According to PBEsol, gamma-MoC (-1.5% [11-20] uniaxial strain) has a bulk resistivity at room temperature of 7.6 μΩ·cm. As measured, unstrained MoC (hexagonal) has a resistivity of 50 μΩ cm.
At the PBEsol level, rhombohedral NbTaVC2 in R3m shows a bulk resistivity at room temperature of 16.1 μΩ·cm.
At the PBEsol level, TaWVRu in F-43m shows a bulk resistivity at room temperature of 22.6 μΩ·cm.
According to PBEsol, PdNiSn2 in P-3m1 has a bulk resistivity at room temperature of 8.2 μΩ·cm.
At the PBEsol level, AlB2-type ZrB2 in P6/mmm (biaxial ε∥ = +0.5%, (10-10) plane) shows a bulk resistivity at room temperature of 5.0 μΩ·cm. Experimentally, unstrained ZrB2 (P6/mmm) has a resistivity of 9.2 μΩ cm (298 K).
At the r2SCAN level, purple plague (AuAl2) in Fm-3m (-1% biaxial strain in the (001) plane) shows a bulk resistivity at room temperature of 5.9 μΩ·cm. As measured, unstrained AuAl2 (Fm-3m) has a resistivity of 8 μΩ cm.
According to r2SCAN, alpha-Ti (biaxial ε∥ = -0.8%, (0001) plane) has a bulk resistivity at room temperature of 43.8 μΩ·cm. Measurements on unstrained Ti (α hcp, P63/mmc) find a resistivity of 42 μΩ cm.
According to r2SCAN, hexagonal Hf2RuC in P63/mmc has a bulk resistivity at room temperature of 32.8 μΩ·cm.
According to PBEsol, orthorhombic ordered W0.5Mo0.5Si2 in Cmmm has a bulk resistivity at room temperature of 12.8 μΩ·cm.
At the PBEsol level, LuAuSn in P63mc (remark: doubtful) shows a bulk resistivity at room temperature of 33.8 μΩ·cm.
At the PBEsol level, CrB-type VB shows a bulk resistivity at room temperature of 9.1 μΩ·cm. In experiments on it, the resistivity is 35 μΩ cm (CrB type).
According to PBEsol, cubic NiSi2 in Fm-3m (under an applied pressure of 8 GPa) (remark: doubtful) has a bulk resistivity at room temperature of 11.5 μΩ·cm. Experimentally, NiSi2 (Fm-3m) at ambient pressure has a resistivity of 50 μΩ cm (approximate value, silicide formed at 750 C).